First-principles data

| formula | space group | method | remark | top zone-centre optical mode [cm^-1] |
|---|---|---|---|---|
| IrMnHfGe | F4̄3m | MACE-MPA-0+D3(BJ) (machine-learned potential) | without LO-TO splitting | 198 |